DFT (r2SCAN) run on Pd5Zn2P [Pmc21], no spin finished: heat of formation = -0.5 eV/atom
DFT (r2SCAN) run on IrLa3Si2 [#62] finished: heat of formation = -0.9 eV/atom
DFT (r2SCAN) run on PbTi2O5 [C2] finished: heat of formation = -2.8 eV/atom
DFT (r2SCAN) run on silver sesquioxide [#43] finished: heat of formation = -0.1 eV/atom [experiment: formation enthalpy = 33.9 kJ/mol (298 K)]
DFT (r2SCAN) run on Co4Fe3 [#139] finished: heat of formation = -0.2 eV/atom
HSE06+D3 run on InCdSbTe [#160] finished: heat of formation = -0.3 eV/atom
DFT (r2SCAN) run on W2SnO8 [#13] finished: heat of formation = -2.1 eV/atom
DFT (r2SCAN) run on SrCu3Si2 [C2/m] finished: heat of formation = -0.3 eV/atom